Simulation summary

TlCsGe₂Te₃ (P2₁3) by DFT-HSE06 → calculated electronic band gap 1.69 eV
Sc₃TmO₆ (F-43m) by DFT-r2SCAN → ΔE_f -3.68 eV/atom
NbNa₂SbO₆ (R3) by G₀W₀@r2SCAN → offset of the lowest direct bandgap above the fundamental bandgap in one-shot GW before excitonic corrections 0.03 eV
In₃₃As₂₈S₇ (R3) by r2SCAN+rVV10 → cell volume per atom 28.1 Å3/atom